Calculated properties

Formula	Symmetry	Case	Theory	WF [eV]
Zr2Zn3	P4/mbm	(100) surface, 9.7 Å film	DFT-HSE06	3.23